First-principles data

Compound & Space group & System & Theory & Calculated smallest direct gap [eV] \\
\hline
CdHgS2 & R3m & - & TPSS & 0.288 \\
Zn$_4$HgS$_2$Te$_3$ & Cm, #8 & - & PBEsol+D3 & 0.515 \\
AgBiS$_2$ & R-3m, #166 & - & r2SCAN+rVV10 & 1.506 \\
C14H10N4O4 & P-1 & at 1.5 GPa & HSE06+D3 & 4.187 \\